First-principles data

We ran PBEsol on Sn₂PAs in R3m, no. 160 and found that its orientationally averaged effective hole mass (harmonic average) is 0.379 m_e, its elastic stiffness constant C11 is 70.95 GPa, its elastic stiffness constant C12 is 20.02 GPa, its elastic stiffness constant C13 is 4.75 GPa and its elastic stiffness constant C33 is 17.14 GPa.

We ran r2SCAN on CdZn₂Se₃ in Imm2, no. 44 (2 GPa) and found that its computed minimum vertical band gap is 1.562 eV.

We ran PET-OMAD-S (machine-learned potential) on ruthenium monoboride (RuB) in P6₃/mmc, no. 194 (remark: without LO-TO splitting) and found that its highest phonon wavenumber at q = 0 (without LO–TO splitting) is 746 cm⁻¹.

We ran HSE03 on VRuGa in I4mm, no. 107 and found that its computed bandgap is 0.00 eV.

We ran HSE06 on In2S2Se in Cc and found that its V/N is 28.6 A^3/atom.

When Si3P4 in P31c is calculated with HSE06, the computed bandgap is 1.44 eV.

We ran PBEsol on TlMgGaI₂Br₄ in C2, no. 5 (constrained to the TlMgInI₂Br₄ lattice) and found that its computed minimum vertical band gap is 1.803 eV.

When Ca₂MgO₃ in P3̄m1, no. 164 is calculated with PBEsol, the effective mass of electrons is 0.66 m_e.

When Ga2Al3O8 in C2/m is calculated with PBEsol, the incompressibility is 181 GPa.

We ran LDA on CoSnCl₅F in P1, no. 1 (2 GPa) and found that its computed bandgap is 0.00 eV.

When Eu₃CaMg₂ in P4/mmm, no. 123 is calculated with MACE-MPA-0 (machine-learned potential), the Γ-point frequency of the computational cell's topmost phonon branch is 169.0 cm⁻¹.

We ran r2SCAN on SnGe₇C₂ in I4̄m2, no. 119 (biaxially strained by +2% in the (100) plane, cell otherwise fixed) (remark: doubtful) and found that its density of states within about 0.2 eV of the Fermi energy is 0.149 states/eV per atom.

When Y₃CuZn₂Al₃ in P6̄2m, no. 189 is calculated with PBEsol, the intrinsic resistivity at 300 K is 60.1 μΩ·cm.

We ran r2SCAN on In₄GaP₂Sb₃ in R3m, no. 160 (constrained to the In₄GaAs₂Sb₃ lattice) and found that its computed bandgap is 0.00 eV.

When NbIr₃ in P6₃/mmc, no. 194 is calculated with r2SCAN, the cell parameter a is 5.544 Å, the c is 4.455 Å, the calculated density is 18.75 g/cc and the average nearest-neighbor distance is 2.735 Å. In experiments on NbIr3 (L12, Pm-3m), the density is 18.8 g/cm³.

When ZrPdGe₂ in P4/nmm, no. 129 is calculated with HSE06, the computed bandgap is 0.00 eV.